According to r²SCAN, Sc2AsS (R-3m) has a shear modulus μ of 66 GPa and a tensile modulus of 160 GPa.